First-principles data

| Formula | Symmetry | Case | Functional | Remark | Result |
|---|---|---|---|---|---|
| gas-phase reaction Hf(MeCp)(OMe)3 → Hf(MeCp)(OMe)2 + OMe | - | - | a collision-limit estimate on PBE0-D3(BJ) | not checked against measurements | log10(k∞,max/s⁻¹) at 200 °C -29.4; log10(k∞,max/s⁻¹) at 300 °C -20.8; log10(k∞,max/s⁻¹) at 400 °C -14.8 |
| Cu at the coincidence interface of Ru(0001) with β-Si3N4(0001) | - | one solute atom per 1.58 nm², matched at 25:3 surface cells, rotated by 30°, Si3N4 strained by 2.6% and 2.6% | r²SCAN | not checked against measurements; an idealized interface, with no sites tried inside the Si3N4; may not be fully relaxed | E_seg^FS, solute from a bulk substitutional site in Ru to the Ru fracture surface (negative = binding) -0.95 eV |
| zinc-blende indium(III) phosphide | - | As substituting for In, most stable configuration of each charge state | DD-r²SCAN | - | isotropic elastic dipole in charge state +2 with the Fermi level at the VBM (positive for lattice expansion) -2.2 eV |
| monoclinic HfO2 | P21/c | Ta on Hf's site, in its lowest form at each charge | HSE06 | the supercell may bias an open shell's anisotropy; not checked against measurements | hydrostatic strain-induced shift in formation energy for charge state q = 0 at ΔV/V = -1.5% -27 meV; hydrostatic strain-induced shift in formation energy for charge state q = 0 at ΔV/V = +1.5% 32 meV; ΔE_form (-2% biaxial strain, (001) plane, q = 0) -105 meV; ΔE_form (+2% biaxial strain, (001) plane, q = 0) 75 meV; formation energy relative to the unstrained crystal at -1% strain under [100] uniaxial stress, defect charge 0 -9 meV; formation energy relative to the unstrained crystal at +1% strain under [100] uniaxial stress, defect charge 0 7 meV |
| RhH(PF₃)₄ on MnP-type RhSi(011), Si-terminated, in the b < a < c axis setting | - | - | detailed balance with unit sticking on rev-vdW-DF2 | this method missed its lab check on binding energies | log10(k_des/s⁻¹) at 200 °C 11.2; log10(k_des/s⁻¹) at 300 °C 12.3; log10(k_des/s⁻¹) at 400 °C 13.0 |
| free-standing (100) film of 8 cation layers cut from body-centred tetragonal (P42/mnm) ZnO | - | Miller indices referred to a 5.5 × 5.5 × 3.3 Å cell, clean surface | r²SCAN+rVV10 | not checked against measurements | σ_surf along the 3.25 Å cell vector (tension-positive convention) -0.93 N/m; transverse surface stress (90° to the 3.25 Å cell axis, tensile > 0) -1.16 N/m; magnitude of the surface shear stress along the 3.25 Å cell edge 0.00 N/m |
| fluorinated anatase TiO₂(101) with an F coverage of 10.3 nm⁻² | - | reaction Ti* + 4 F* + 3 Hacac(g) → Ti vacancy + TiF(acac)3(g) + 3 HF(g) at a top Ti atom (originally bonded to 4 O and 2 F), 1.16 nm² slab cell | RPBE//r²SCAN+rVV10 | r2SCAN+rVV10 missed its lab check on which materials etch | energy of the overall reaction per atom removed 3.18 eV |
| InGaZnO₄ in the amorphous phase | - | In atom (with a share of the trapped electrons; neighbours O at 2.10, 2.13, 2.15 and 2.20 Å; nearest metal Ga at 2.97 Å; 3.29 Å from the defect) at interstitial H (charge -1; as a hydroxyl; nearest metals Zn at 2.4 Å, Ga at 2.4 Å, Zn at 2.7 Å, In at 3.1 Å and In at 3.3 Å) | LAK on r²SCAN geometries | such values missed their lab check, which had only other elements; a learned potential made the glass; metals trap two of the electrons, and in HSE06 such forms are almost never as stable as charge +1; includes a lasting rearrangement of the glass | ¹¹⁵In C_Q 240 MHz; electric-field-gradient (EFG) asymmetry η 0.25 |
| gaseous RuS | - | name: ruthenium monosulfide | ωB97M-V without VV10//ωB97X-D3(BJ) | not checked against measurements | rotationally averaged electronic polarisability in the static limit 9.37 Å³ |
| the aqueous cleavage of the Si-O bond of Si(OSiH3)(OH)F-OSiH3 (a cluster model of SiO2) by F⁻ | - | 3 further explicit waters, etchant at 1 mol/L, associative path | PBE0-D3(BJ)/SMD//B3LYP-D4 | this method missed its lab check; the change with temperature is unreliable | log10 of the reaction rate per bond in 1/s from the Eyring equation at 80 °C with 1 M etchant 0.8 |
| O + Ba system (two neutral atoms in free space) | - | lowest electronic state found, relative to the separated-atom limit | scalar-relativistic r²SCAN | not checked against measurements | energy relative to the separated atoms at R = 1.1 Å 36.07 eV; energy relative to the separated atoms at R = 1.2 Å 18.56 eV; energy relative to the separated atoms at R = 1.3 Å 8.116 eV; energy relative to the separated atoms at R = 1.4 Å 1.883 eV; energy relative to the separated atoms at R = 1.5 Å -1.847 eV; energy relative to the separated atoms at R = 1.6 Å -4.071 eV |
| 4H-carborundum | - | interstitial Mo atom, most stable configuration of each charge state | HSE06 | the spin is unsure; not checked against measurements | formation enthalpy change ΔH_f of the defect (q = +2, E_F = E_VBM) at -1.5% hydrostatic volumetric strain 316 meV; formation enthalpy change ΔH_f of the defect (q = +2, E_F = E_VBM) at +1.5% hydrostatic volumetric strain -303 meV; formation energy at -2% (001) biaxial strain relative to the unstrained crystal, charge state +2, Fermi level at the valence band maximum 1108 meV; formation energy at +2% (001) biaxial strain relative to the unstrained crystal, charge state +2, Fermi level at the valence band maximum -698 meV; formation enthalpy change of the defect in charge state +2 with uniaxial loading along [100] to -1% strain, preferred orientation, Fermi energy at the valence-band edge 296 meV; formation enthalpy change of the defect in charge state +2 with uniaxial loading along [100] to +1% strain, preferred orientation, Fermi energy at the valence-band edge -136 meV |
| the reaction IrCl(CO)3* → Ir(CO)3* + Cl* on Ir(111) | - | - | harmonic transition-state theory on r²SCAN+rVV10//rev-vdW-DF2 | the same calculation in rev-vdW-DF2 missed its lab check on barriers; it probably has a faster way to split | log10(k_1/s⁻¹), forward step, T = 200 °C 10.6; log10(k_1/s⁻¹), forward step, T = 300 °C 11.0; log10(k_1/s⁻¹), forward step, T = 400 °C 11.2; common logarithm of the rate constant of the back reaction in s⁻¹ per site, at 300 °C and unit coverages 9.2; log10 of the fraction of gas-phase collisions with the surface that lead to reaction at 300 °C 0.0 |
| Dy-doped polar orthorhombic Hf₀.₅Zr₀.₅O₂ (Pca2₁) with Dy on 6.25% of cation sites and charge-compensating vacancies on 1.56% of O sites | - | zero stress, single Hf₁₅Zr₁₅Dy₂O₆₃ SQS, single domain, axis 1 ∥ long axis, axis 3 ∥ P (fluorite reference) | HSE06 | not checked against measurements | stress-form piezoelectric constant (e33) -1.22 C m⁻²; stress-form piezoelectric constant (e31) -1.62 C m⁻²; stress-form piezoelectric constant (e32) -1.50 C m⁻²; stress-form piezoelectric constant (e15) -0.26 C m⁻²; stress-form piezoelectric constant (e24) 0.56 C m⁻² |
| reaction 9 RhSi(s) + Si3H8(g) → 3 Rh3Si4(s) + 4 H2(g) | - | - | optB88-vdW//rev-vdW-DF2 | not checked against measurements | ΔE_el for the reaction -0.64 eV; reaction free energy at 200 °C with each gas at 1 bar -2.07 eV; reaction free energy at 300 °C with each gas at 1 bar -2.34 eV; reaction free energy at 400 °C with each gas at 1 bar -2.61 eV |
| SiH4 adsorbed on bare NiAl(110) | - | coverage 1.08 per nm², intact | rev-vdW-DF2 | the same calculation in r2SCAN+rVV10 missed its lab check; partly dissociated, with a bond stretched by over 18% | adsorption energy, negative when adsorption is favourable -0.88 eV |